Simulation summary

According to LMBJ, Cl₆GaY [R3̄] (remark: doubtful) has a hole effective mass (harmonic mean over directions) of 3.158 m_e.
According to DFT-PBEsol, N₃TiVZr [P3m1] has a formation energy from the elements of -1.65 eV atom⁻¹.
According to LAK, FeLa₃O₆ [Cmc2₁] (alternating spin-up and spin-down (001) planes) has a net magnetization of 0.00 Bohr magnetons per atom.
At the HSE06+BSE level, hexagonal gadolinium oxide (remark: doubtful: the k-points may have missed a band edge, or a crossing of bands) shows a spectral position of the lowest-energy bright exciton of 5.279 eV and a 589 nm refractive index with excitonic contributions included of 2.098. In the lab, Gd2O3 (Ia-3) shows a refractive index of 1.96 (single crystal, median index).
At the optB88-vdW level, CuNiYZn [R3m] (uniaxial [112̄0] strain of +2%) shows a density of electronic states g(E) within roughly 0.2 eV on either side of the Fermi level of 0.569 states/eV per atom and an average electron speed at the Fermi level of 5.075 10⁵ m/s.
According to DFT-r2SCAN, Y3ScO6 [R3] (remark: doubtful) has a hole effective mass (harmonic mean over directions) of 2.533 m_e.
At the PBEsol+D3(BJ)-ATM level, GaUZn [P6₃/mmc] shows a formation energy from the elements of -0.04 eV atom⁻¹.
At the DFT-r2SCAN level, Al₇CoMoRu₂ [Cm] shows a density of 5.877 g cm⁻³, a ⟨dNN⟩ of 2.521 Å, a lattice parameter along the a axis of 8.956 Å, a cell parameter along the b axis of 3.829 Å, a lattice parameter c of 9.099 Å and a β (conventional cell) of 98.57 degrees.
At the DFT (LDA) level, Al₄CoRu₃ [Cmmm] shows a density of electronic states g(E) within roughly 0.2 eV on either side of the Fermi level of 0.719 states/eV per atom.
According to optB88-vdW, Pb₃S₂Te [P3̄m1] has a volume of 30.1 Å^3/atom.
At the DFT-r2SCAN level, As₃B₂Ga₃N₃Sb [P31m] (3 GPa) shows a volume of 14.5 Å^3/atom.
According to DFT-PBEsol, Al₂GaIn₃PSb₅ [Cm] has an onset of the high-absorption region (α ≥ 10/μm) of 1.395 eV, a reflectance at 589 nm of 42.14 %, a 589 nm refractive index of 4.040, an Im(ñ) at 589 nm of 1.590, a 193 nm refractive index of 0.724 and an Im(ñ) at 193 nm of 2.155.
According to DFT-HSE06, MgPd5Ag2 [I4/mmm] has a bulk modulus K of 129 GPa.
According to DFT-PBEsol, Pt2AgNiSi4 [Pm] has a formation energy from the elements of -0.42 eV atom⁻¹.
At the PET-OMAD-S (machine-learned potential) level, BaLuO₈P₂ [P3̄m1] ((0001)-plane biaxial strain: -2%) shows a ΔE vs. the undeformed cell of 5.030 meV/atom and an average in-plane stress (tensile positive) of -2.679 GPa.
At the DFT-HSE06 level, B₂Ba₂CdO₆ [R3̄m] shows a computed Eg^dir of 4.994 eV.
According to vdW-DF2, NbAu6Ni [P4/mmm] has a formation energy from the elements of 0.14 eV atom⁻¹.
At the DFT-r2SCAN level, MgTe₃Zn₂ [P3̄m1] shows a density of electronic states g(E) within roughly 0.4 eV on either side of the Fermi level of 0.336 states/eV per atom.
At the GW (G₀W₀@PBE) level, ordered Hf₀.₅Ti₀.₅O₂ [P4̄m2] shows a computed Eg^dir of 4.021 eV.
At the SevenNet-0 (machine-learned potential) level, Ag₆Al₅Ti [Cmmm] ((001)-plane biaxial strain: +1.5%) shows a ΔE vs. the undeformed cell of 1.594 meV/atom and an average in-plane stress (tensile positive) of 0.961 GPa.
At the r2SCAN+D3(BJ) level, ordered SnSe₁.₂₅Te₀.₇₅ [P3m1] shows a formation energy from the elements of -0.10 eV atom⁻¹.
According to DFT-PBEsol, CaFeP₂Rh [I4̄m2] (remark: without LO-TO splitting) has a top zone-centre optical mode of 399 1/cm.
According to PET-MAD-S 1.6 (machine-learned potential), α-copper gallium oxide (applied [11̄00]–[0001] shear of +1.12%) has a ΔE vs. the undeformed cell of 0.142 meV/atom and a shear stress of 0.384 GPa.
According to DFT-r2SCAN, InMnRh₂ [P4/mmm] (↑↑↓ spin order) has a maximum local spin moment of 3.925 μ_B and an energy relative to the ferromagnetically initialized state of 10.51 meV per Mn atom.